Calculated properties

According to HSE, ordered PbSe0.5Te0.5 [R-3m, #166] has an energy relative to the Imma order of -13.59 meV/atom.